Calculated properties

crystal  space group  system  theory  remark  result
CsNdZnTe3  Cmcm  -  DD-RSH-CAM  4f levels left out  calculated energy band gap 2.49 eV
La3RhO6  R-3  (21-34) surface  DFT (r2SCAN)  -  surface energy per unit area 1.04 J/m2
In3AlP4  P-4m2  -  DFT (r2SCAN)  -  compression modulus 74 GPa
Ca$_{4}$Li$_{2}$Si$_{4}$O$_{13}$  P$\bar{1}$  -  DFT (r2SCAN)  -  magnetization M 0.00 μ_B/atom